With the study of a defect (r²SCAN, against HSE06's band edges), we obtain for the Vac(O) defect in BaBi2O6 (P-31m, no. 162) an O vacancy formation energy under O-poor conditions with the Fermi level at mid-gap of 0.83 eV.
Calculations on O vacancy in Zn2TiO4 (P4322) with the study of a defect (r²SCAN, against HSE06's band edges) yield an O vacancy formation energy under O-poor conditions with the Fermi level at mid-gap of -0.03 eV.
With the study of a defect (r²SCAN, against HSE06's band edges), we obtain for the Va(O) defect in thallium pyrovanadate (Tl4V2O7) (P-3m1, no. 164) an O vacancy formation energy under O-poor conditions with the Fermi level at mid-gap of 0.79 eV.
Calculations on the Vac(O) defect in BiScO4 (P-42_1m, no. 113) with the study of a defect (r²SCAN, against HSE06's band edges) yield an O vacancy formation energy under O-poor conditions with the Fermi level at mid-gap of 0.95 eV.
With the study of a defect (r²SCAN+rVV10, against HSE06's band edges), we obtain for the Vac(O) defect in Rb4SnO3 (Pbca, no. 61) an O vacancy formation energy under O-poor conditions with the Fermi level at mid-gap of 0.91 eV.